Calculated properties

With r2SCAN meta-GGA, we obtain for Sr23O26 (No. 47) a density of 4.73 g/cm³, an energy above competing phases of 52 meV/atom, a cohesive energy of 5.11 eV/atom and a states at Fermi level of 0.23 per eV per atom.

With HSE06 hybrid DFT, we obtain for Tb7BiO12 (Pa-3) a volume of 15.4 Å³ per atom.

With the study of a defect (r2SCAN+rVV10, against HSE06's band edges), we obtain for interstitial H in MgCdIn2I6 (P21/m) a defect's formation energy in mid-gap, under the growth that favours it of 1.78 eV.

With r2SCAN+rVV10, we obtain for BeY2C2 (No. 139) a bulk modulus of 112 GPa.